Calculated properties

Compound & Symmetry & Method & Result & expt. \\
\hline
Rb2S3 & Cmc2_1, orthorhombic & HSE06, with r²SCAN's spin-orbit correction & calculated bandgap of the photodiode absorber 2.39 eV & - \\
Mg3HgTe4 & P-43m & Boltzmann equation in r²SCAN & ratio of coherence conductivity κc to total lattice thermal conductivity κL at 300 K (BTE with the r2SCAN functional) 3.33 %; κL anisotropy (max/min) at 300 K from the r²SCAN phonon BTE 1.00; lattice thermal conductivity along the least conductive direction at 300 K (BTE, r2SCAN) 2.54 W/m·K; ⟨Γ/ω⟩ (phonon BTE, r2SCAN, 300 K) 1.79 %; average κL (r2SCAN, 300 K) 2.5 W/m·K & - \\
Na4SnGe2S6 & C2, monoclinic & HSE06 hybrid DFT & calculated E_gap 2.7 eV & Na4SnGe2S6 (monoclinic): band gap = 2.06 eV \\
In3SbSe6 & P-1, triclinic & r²SCAN+rVV10 & largest principal value of the r2SCAN BTE lattice thermal conductivity tensor at 300 K 1.24 W/m·K & - \\
Ni2FeGa & Fm-3m & r2SCAN meta-GGA & maximum local magnetic moment 3.09 μB; net magnetization 0.94 T; abs((N_↑ − N_↓)/(N_↑ + N_↓)) at EF 61 %; energy gain of the FM state over the most stable alternative spin configuration 49 meV per magnetic atom & Ni2FeGa (orthorhombic martensite): saturation moment per atom = 0.792 μB (5 K) \\
Co2Ni3 & I4/mmm, tetragonal & r²SCAN, with independent particles & extinction coefficient κ of the film at a wavelength of 193 nm 1.76; refractive index n of the film at 193 nm 1.68; thickness giving an optical density (OD) of 3 at a wavelength of 193 nm 61 nm & - \\
SrPd4Ag8 & I4/mmm, tetragonal & r2SCAN meta-GGA & calculated density 9.59 g/cm3; decomposition energy ΔEd (compound minus competing phases) 19 meV per atom; E_coh 3.35 eV per atom; density of states at the Fermi level 0.28 per eV per atom & - \\
Ba8SrB6N12 & Pm-3m & a photodiode's simulation (drift-diffusion, with HSE06's gap and AMSET on r²SCAN's bands) & QE at 430 nm 0.00 % & - \\